First-principles data

| Crystal | Functional | Remark | Top optical phonon [cm-1] |
|---|---|---|---|
| NaCl-type tin arsenide | PBE | without LO-TO splitting | 82 |